Formula	Symmetry	System	measured	Method	Remark	K0 [GPa]
trigonal TiSnS3Se	P3m1	-	-	LDA	-	44
cubic TaMnNiAl	F-43m	-	-	PBE	-	198
trigonal cadmium germanium nitride (CdGeN2)	P3m1	-	-	PET-OMat-S (machine-learned potential)	-	113
orthorhombic Hf2CAl	Imm2	-	-	MACE-MPA-0 (machine-learned potential)	-	130
rhombohedral HgZnSSe	R3m	-	-	PET-OMAD-S (machine-learned potential)	-	60
trigonal Al3P2As	P3m1	-	-	PBEsol	-	82
monoclinic PbSi2N4	P21/m	-	-	PET-OMAD-S (machine-learned potential)	-	170
NaBr	P63/mmc	started as P-62m	NaBr (Fm-3m): bulk modulus = 19.47 GPa (298 K, isothermal)	revPBE	-	17
monoclinic YInGa4N6	Cm	-	-	GFN1-xTB (tight binding)	-	93
SnSrTi2O6	Fm-3m	-	-	PBEsol	-	188
hexagonal KSr2AsCl2	P-6m2	-	-	revPBE	-	23
FeNi2	I4/mmm	-	-	MEAM (force field)	-	178
trigonal Na2CuBr3	P-3m1	-	-	PBE+D3(BJ)	doubtful: the cell is unstable against strain in DFT	33
AlP	P63mc	on the lattice of AlAs	unstrained AlP (F-43m): bulk modulus = 95 GPa	PBE	-	47
monoclinic Ga5AlAs6	Cm	-	-	MACE-MPA-0+D3(BJ) (machine-learned potential)	-	77
rhombohedral Ga5BN6	R3	-	-	MACE-MPA-0+D3(BJ) (machine-learned potential)	-	176
tetragonal CuSe3	P4/mmm	-	-	PBE+D3(BJ)	-	51
hexagonal TiTaSi2	P-6m2	-	-	PBEsol	-	170
rhombohedral ordered W0.625Mo0.375	R32	-	-	EAM (force field)	-	279
trigonal ordered AlSe0.75S0.25	P3m1	-	-	PET-MAD-S 1.6+D3(BJ) (machine-learned potential)	-	31
NaCl-type scandium monoselenide	-	-	-	PBE	-	82
hexagonal gallium arsenide (GaAs)	P63/mmc	-	GaAs (cubic, F-43m): bulk modulus = 75 GPa	PET-OMat-S (machine-learned potential)	-	74
kesterite Ag2ZnSiSe4	-	-	-	r2SCAN	-	58
trigonal Ta6CN2	P-31c	-	-	PET-OMat-S (machine-learned potential)	-	283